the Nb monomer on monolayer MoSe₂ was studied in HSE06//r2SCAN+rVV10 (remark: the same calculation in r2SCAN+rVV10 missed its lab check on barriers), where its adatom migration barrier for hopping in the most favourable direction equals 0.623 eV.

the homogeneous gas-phase protolytic reaction between SiCl₄ and CH₃SH producing SiCl₃SCH₃ and HCl was studied in PW6B95-D3(BJ)//ωB97X-D3(BJ), where its heat of reaction ΔH at 298 K equals 23.2 kJ mol⁻¹.

Within TASK, Ge on Hf's site near the interface of monoclinic HfO2(001) on amorphous SiO2 (m-HfO₂, 0.5 Å from interface 2, 7×O coordination) (remark: one site in one model; includes a wider rearrangement of the stack; involves a charge at which the stack's own anions bond to each other; the same calculation in HSE06 missed its lab check) is found to have an effective correlation energy U (negative for negative-U behavior), charge state +1 of -0.79 eV.

the reaction Ir(EtCp)(cod)* + H* → Ir(cod)* + EtCpH* on Ir(211) (EtCpH: 1-ethylcyclopentadiene, cod: 1,5-cyclooctadiene) was studied in harmonic transition-state theory on optB88-vdW//rev-vdW-DF2 (remark: the same calculation in rev-vdW-DF2 missed its lab check on barriers; the saddle is only one stage's, and another may be higher; the barrier may be far too high, as the path may not begin at the reactant's lowest pose; DFT didn't follow the whole path), where its log10 k_b (s⁻¹ per site, unit coverages) at 300 °C equals -13.0.

The band of the C-H stretch of CH2 bonded to C and N (the higher in wavenumber of 2 such; one mode per cell) at the reacting site after the step Hf(NEtMe)4 → Hf(NEtMe)3* + NEtMe* on Ge(100)-p(2×2) (clean, buckled dimers) (lateral cell size 1.3 nm²) was studied in rev-vdW-DF2 (remark: the product may have lower forms), where its harmonic frequency equals 2927 cm⁻¹.

The band of the Si-H stretch of SiH3 bonded to Si (the higher in wavenumber of 2 such; one mode per cell) at the reacting site after the step SiH3CH3(g) → SiH3* + CH3* (at two bonded surface atoms (bare Si and bare Si)) on Si(110) slab with H atoms on the remaining surface sites (lateral cell size 1.3 nm²) was studied in DFT-PBEsol (remark: not checked against measurements; the product may have lower forms), where its IR intensity per cell with the field normal to the surface equals 0.3 km/mol.

V_OH defect (one H inside an O vacancy) in amorphous SnO₂ was studied in DFT-r2SCAN (remark: a learned potential made the glass; not checked against measurements; the RPA puts such levels lower in energy; some of its traps are shallow in r2SCAN, and may ionise in a larger cell; at some sites another trap is over 1 eV lower), where its transition energy E(+1/-1), standard deviation over sites equals 0.47 eV and its SD of the (+1/-1) CTL over sites, with any downhill hop taken in both charge states equals 0.50 eV.

Within HSE06 on r2SCAN geometries, a hydroxyl's O at interstitial H (charge -1; with two electrons trapped on metals) in In-Zn-O in the amorphous phase (In:Zn at. ratio 1:5) (remark: such values missed their lab check; a learned potential made the glass; most sites may ionize in a larger cell; some sites include a lasting rearrangement of the glass; most sites are probably less stable than at charge +1) is found to have an average absolute ¹⁷O quadrupole coupling constant C_Q for 24 sites of 4.98 MHz, a lowest absolute value of C_Q(¹⁷O) across 24 sites of 3.13 MHz, a maximum magnitude of the ¹⁷O quadrupolar coupling constant C_Q over 24 sites of 7.04 MHz, a variability (1 SD) in the magnitude of the ¹⁷O QCC (C_Q) across 24 sites of 1.11 MHz, a site-averaged magnitude of C_Q for ¹⁷O coordinated to 1 In and 2 Zn (8 sites) of 4.44 MHz and a size of the quadrupole coupling C_Q of ¹⁷O, mean over the 3 sites where it's bonded to 2 Zn of 5.48 MHz.